First-principles data

crystal; case; method; remark; result
SiMe3(NMe2) adsorbed on amorphous SiO2 with 2.1 OSiMe3 and 2.1 OH per nm²; intact molecule, surface coverage 0.69 nm^-2; RPBE-D3//r²SCAN+rVV10; "not checked against measurements; one small patch, and a learned potential made the glass; the surface is metastable, as it has a lower form"; adsorption energy (negative if bound) -0.51 eV
hydrogen-terminated Si(001)-2×1 surface; reaction H* + H* → H2(g) (recombinative desorption) at the two atoms of one dimer (Si-H and Sn-H), 2.36 nm² simulation cell; transition-state theory on RPBE//r²SCAN+rVV10; "r2SCAN+rVV10 missed its lab check on barriers; a higher saddle may lie on the way; the surface rearranged as it relaxed"; "log10 of the rate constant of crossing the barrier in s⁻¹ (400 °C) 1.2; log10 of the rate constant of crossing the barrier in s⁻¹ (600 °C) 4.0; log10 of the rate constant of crossing the barrier in s⁻¹ (800 °C) 5.8; log10 of the rate constant of crossing the barrier in s⁻¹ (1000 °C) 7.0"
homogeneous gas reaction SiHCl3 + SiF2 → SiHCl2SiClF2 (bond insertion); -; CCSD(T)//ωB97X-D3(BJ); the same calculation in ωB97M-V missed its lab check on activation energies; activation enthalpy at 298 K (from separated reactants, singlet path) 72.8 kJ/mol
amorphous InGaZnO_x (In/Ga/Zn molar ratio 1/4/1); "13 non-hydroxyl O atoms (those within 4 Å of the defect) at interstitial H (charge -1; as a hydroxyl; nearest metals Ga at 2.4 Å, Ga at 2.4 Å, Ga at 2.5 Å, In at 2.7 Å and In at 2.9 Å)"; r2SCAN meta-GGA; "not checked against measurements; a learned potential made the glass; metals trap two of the electrons, and in HSE06 such forms are almost never as stable as charge +1; includes a lasting rearrangement of the glass; without the cell's charged background, about 0.2 eV higher per unit of positive charge"; mean initial-state O 1s binding-energy shift (relative to the same atoms without the defect) -0.14 eV
Cu atom inserted into amorphous Sc2O3; energetically preferred site of each cell, arithmetic mean over cells; DD-PBE0 on r²SCAN geometries; "not checked against measurements; a learned potential made the glass"; "transition level above valence band (+2/+1) 2.60 eV; transition level above valence band (+1/-1) 4.53 eV"
the gas-phase reaction GaCl3(PH3) → GaCl3 + PH3; -; a collision-limit estimate on CCSD(T)//PBE0-D3(BJ); not checked against measurements; "log10 of an upper bound on the high-pressure rate constant in s⁻¹ (200 °C) 10.0; log10 of an upper bound on the high-pressure rate constant in s⁻¹ (300 °C) 11.2; log10 of an upper bound on the high-pressure rate constant in s⁻¹ (400 °C) 12.1"
pair of neutral P and Te atoms in vacuum; lowest unrestricted SCF solution located; scalar-relativistic r²SCAN; -; net number of unpaired spins (2.2 Å apart) 1
clean NiAl(110) surface; "F atom (bonded to Al of the surface; one of 2 alike) of reacted ClF3 (split into Cl (on Al and Ni) and 3 × F (on Al)), coverage = 1.08/nm2"; PBEsol ΔSCF on r²SCAN+rVV10 geometries; "its lab check passed, but had no case like this; other products may be lower"; core-level F 1s binding energy (from the Fermi level, calibrated to one measured line) 683.38 eV
silyl-transfer reaction TiCl4 + SiH2Cl2 → Ti(SiHCl2)Cl3 + HCl in the gas phase; -; transition-state theory with Eckart tunneling on ωB97M-V//ωB97X-D3(BJ); not checked against measurements; "log10 of the rate constant in cm³ molecule⁻¹ s⁻¹ (100 °C, high-pressure limit) -41.7; log10 of the rate constant in cm³ molecule⁻¹ s⁻¹ (200 °C, high-pressure limit) -35.9; log10 of the rate constant in cm³ molecule⁻¹ s⁻¹ (300 °C, high-pressure limit) -32.0; log10 of the rate constant in cm³ molecule⁻¹ s⁻¹ (400 °C, high-pressure limit) -29.3"
bare Mo(110); ordered monolayer of the carboxylic acid C12H24O3 (R-COOH → RCOO* + ½ H2, R = 11-hydroxyundecyl), 4.77 molecules per nm², 1 per cell; rev-vdW-DF2; "not checked against measurements; a carboxylate has bent over, and binds through its carbon too"; "reaction energy per molecule (from the uncoated surface and the gas, negative if favourable) -3.16 eV; reaction energy per area (from the uncoated surface and the gas, negative if favourable) -15.1 eV/nm²"
amorphous In-Ga-Zn oxide (In:Ga:Zn = 4:2:3); O atom (bonded to 1 In and 3 Ga at 1.90 to 2.36 Å), defect-free, quenched sample 3; r2SCAN meta-GGA; "such values missed their lab check; a learned potential made the glass"; "quadrupole coupling C_Q of ¹⁷O -2.39 MHz; field-gradient asymmetry η 0.50"
the aqueous conversion of [In(C6H4N3)(H2O)6]²⁺ (pentagonal bipyramidal, singlet, ligand bound by 1 ring N) to [In(C6H5N3)(OH)(H2O)4]²⁺ (octahedral, singlet, ligand bound by 1 ring N, protonated at ring N); "balanced by liquid water; ligand, in any protonation state: benzotriazole"; r²SCAN-D4/SMD//B3LYP-D4 with no outer waters; not checked against measurements; standard Gibbs energy change at 25 °C -20.7 kJ/mol
elementary step HCHO* → HCO* + H* on F-covered Ir(111) with 13.6 preadsorbed F atoms per nm²; periodic surface cell of 1.03 square nanometres; optB88-vdW//rev-vdW-DF2; "the same calculation in rev-vdW-DF2 missed its lab check on clean surfaces' barriers; the clean surface's value is doubtful"; energy of the transition state less that on the clean surface, both relative to the gas -0.25 eV
Na atom inserted into amorphous Ga2O3; E_F = E_CBM − E_g/2; HSE06 on r²SCAN geometries; "not checked against measurements; a learned potential made the glass"; most stable charge state 1 e
O vacancy with added F near the Si4O5N2/Si(001) interface; z = 0.3 Å into amorphous Si4O5N2, with z = 0 at interface 1; HISS; "one site in one model; the same calculation in HSE06 missed its lab check"; transition level above valence band of Si (0/-1) 1.21 eV
silicon vacancy (V_Si) in the vicinity of the Si(110)-SiO2 interface; depth 1.0 Å in Si (interface 1), 1 O + 3 Si coordination; TASK; "one site in one model; includes a wider rearrangement of the stack; the same calculation in HSE06 missed its lab check"; "effective correlation energy U (charge 0) 0.75 eV; effective correlation energy U (charge -1) 0.70 eV"